Li<sub>2</sub>BaTiO<sub>4</sub> (lithium barium titanium oxide) in I-42m, no. 121, +1.5% uniaxial strain along [001] / rigid-ion Morse (force field) / atomic volume 13.5 Å3/atom
Al<sub>4</sub>PAs<sub>3</sub> in I-42m, no. 121 / PET-OMAD-S (machine-learned potential) / atomic volume 22.2 Å3/atom
PtPdGeSi in Pmn2<sub>1</sub>, no. 31, on the lattice of PtNiGeSi / optB86b-vdW / calculated bandgap 0.00 eV
LuScSe2 in P4/mmm / r2SCAN / atomic volume 21.3 Å3/atom